DFT results

Q: What does r2SCAN give for 2H-CuScO2 in P63/mmc?
A: The electron DOS mass is 2.27 m₀, the m*_DOS,h is 19.40 m₀, the smallest splitting between the lowest and next conduction bands near the conduction band minimum is 0.38 eV, the electron effective mass in the lightest direction is 1.08 m₀, the electron effective mass in the heaviest direction is 1.20 m₀ and the energy of the lowest opposite-spin conduction state above the conduction band minimum is 0.00 eV.

Task: estimate the HSE06 result for Sm3GaO6 in Cmc21 (remark: 4f levels left out).
Answer: calculated E_gap 5.34 eV